| Crystal | Space group | Case | Theory | Remark | Result |
|---|---|---|---|---|---|
| orthorhombic Ga2Se3 | - | Cd at the Ga position (CdGa), 1 in every 18 substituted | MACE-MPA-0+D3(BJ) (machine-learned potential) | - | substitution energy 0.75 eV |
| Ca3RhCu | No. 59 | - | r2SCAN+SOC | - | formation enthalpy -0.22 eV atom⁻¹ |
| (100)-oriented ZrNbGa surface | No. 129 | t_film = 5.7 Å | optB88-vdW | doubtful: it includes the strain energy of another functional's geometry | surface energy 2.23 J m⁻² |
| Sr3MgCu3 | No. 11 | neutral Cu-site vacancy (VCu) (9-fold site), 28-atom supercell, referenced to the pure elements | PET-OMat-S (machine-learned potential) | - | energy of formation 0.32 eV |
| (100)-oriented Ca2PdH4 surface | No. 139 | t_film = 7.0 Å | MGGAC | doubtful: the gap is so narrow that the bands may be crossed or inverted | calculated bandgap energy 0.13 eV |
| (11-20)-oriented In2Al2N3P surface | No. 156 | t_film = 8.5 Å | r2SCAN+SOC | - | calculated minimum direct band gap 0.623 eV |
| Sc4PdGa3 | No. 25 | neutral Pd-site vacancy (VPd), 32 atoms per supercell | r2SCAN | - | mean density of states in a window of roughly ±0.4 eV centred on EF 0.757 states/eV per atom |
| Sr3TaTi2O9 | No. 164 | neutral O-site vacancy (VO) (next to 2 Ti), 30-atom supercell, referenced to the pure elements | SevenNet-0 (machine-learned potential) | - | energy of formation 5.82 eV |
| NaSrGaF6 | No. 149 | neutral O in an interstitial position (O_i), 27-atom supercell, referenced to the pure elements | r2SCAN+D4 | - | energy of formation 2.44 eV |
| (11-20)-oriented BaSrCuGe surface | No. 160 | t_film = 8.6 Å | r2SCAN+rVV10 | - | WF 2.67 eV |
| Mg3Ag2Al7 | R-3m | - | TASK | - | mean density of states in a window of roughly ±0.4 eV centred on EF 0.280 states/eV per atom |
| Ni2Au3CuSn6 | P-31m | - | BEEF-vdW | - | mean density of states in a window of roughly ±0.4 eV centred on EF 0.455 states/eV per atom |